We ran r²SCAN on the F_i–Ge_Si complex in c-Si (-1 charge state, C_3v configuration) (remark: may depend on the cell's size and k-points) and found that its bond length F-Si (at the defect) is 1.875 Å and its net spin moment is 0 μB.

When the V_Hf–F_O complex in hafnon (HfSiO4) (defect charge -3, Cs point symmetry) is calculated with RPBE at r2SCAN's lattice, the bond length F-Si (at the defect) is 1.627 Å.

We ran HSE06 at r2SCAN's lattice on F on O's site next to interstitial F in α-quartz SiO2 in P3221 (charge 0, C1 symmetry) and found that its bond length F-Si (the shortest at the defect) is 1.576 Å and its bond length F-Si (the 2nd shortest at the defect) is 1.585 Å.

We ran r2SCAN+rVV10 on an F atom (bonded to Si of the surface) of reacted HF (split into F (on Si) and H (on N)) on bare β-Si3N4 (0001) surface (surface coverage 0.67 nm⁻²) (remark: the surface is metastable, as it has a lower form; other products may be lower) and found that its bond length F-Si (to the surface) is 1.57 Å and its height above the adsorbate-free surface's top heavy atom is 1.1 Å.